At the HSEsol level, Bi2Sb4SeTe8 (Cm) shows a computed E_gap of 0.58 eV. When bulk In2O3 (corundum type, R-3c) is measured, the band gap is 3.0 eV (approximate). According to DFT-HSE06, the (11-20) surface plane of corundum-type In2O3 (d_slab = 8.3 Å) has a computed E_gap of 2.09 eV. According to DFT-HSE06, TlGa3S4 (I422) has a computed E_gap of 0.89 eV. According to DFT-HSE06, the (10-10) surface plane of Ga4CuNi2Y (R-3m) (d_slab = 4.7 Å) has a computed E_gap of 0.00 eV. At the DFT-HSE06 level, Mn2Fe5Co (P3m1) shows a computed E_gap of 0.00 eV. According to MS2, BaSb2AlGaO7 (R3) has a computed E_gap of 3.53 eV. At the HSE12s level, the (111) surface of Sc6Si2C (Fm-3m) (20.0 Å film) shows a computed E_gap of 0.00 eV. At the DFT-HSE06 level, the (10-10) surface plane of SnNiSc (P-62m) (d_slab = 18.5 Å) shows a computed E_gap of 0.00 eV. At the DFT-HSE06 level, the (110) surface plane of AlLa2Mg (P4/mmm) (d_slab = 10.7 Å) shows a computed E_gap of 0.00 eV. According to DFT-PBEsol, the (100) surface plane of Zn5Pd2Ir (I4/mmm) (d_slab = 7.8 Å) has a computed E_gap of 0.00 eV. According to DFT-HSE06, a (100) slab of IrLaGeN (film thickness ~10 Å, plane indexed on the ordered lattice) has a computed E_gap of 0.00 eV. According to DFT-HSE06, the (001) surface plane of PtSbAs (P2_1/c) (d_slab = 9.4 Å) has a computed E_gap of 0.00 eV. According to DFT-HSE06, Sc2SbS (R-3m) has a computed E_gap of 0.00 eV. According to DFT-HSE06, the (10-10) surface plane of NiTaSi (P-62m) (d_slab = 15.9 Å) has a computed E_gap of 0.00 eV. At the DFT-HSE06 level, Ge3Si2C3 (Fmm2) shows a computed E_gap of 0.94 eV. According to DFT-r2SCAN, PtMnGe (P-6m2) has a computed E_gap of 0.00 eV. At the PBE0-1/3 level, Pb2Sn2Se2STe (Amm2) shows a computed E_gap of 1.55 eV. In the lab, GeS (phase not stated) shows a band gap of 1.65 eV (direct). At the HISS level, GeS (Cmcm) shows a computed E_gap of 0.82 eV. As measured, bulk Ta2SrO6 (phase not stated) has a band gap of 4.4 eV (powder). According to HISS, the (11-20) surface plane of Ta2SrO6 (P-31m) (d_slab = 10.6 Å) has a computed E_gap of 6.68 eV. At the PBE0 level, Al4TeSeS2 (Cm) shows a computed E_gap of 2.53 eV. According to vdW-DF-cx, Au3Bi5Sb (P31m) has a computed E_gap of 0.00 eV. According to PBE0, Ga6AsP4Sb (P1) has a computed E_gap of 1.82 eV. At the DFT-HSE06 level, GaInSc2O6 (R-3) shows a computed E_gap of 5.08 eV. At the DFT-r2SCAN level, the (010) surface plane of Co3IrRu (Imm2) (d_slab = 5.3 Å) shows a computed E_gap of 0.00 eV.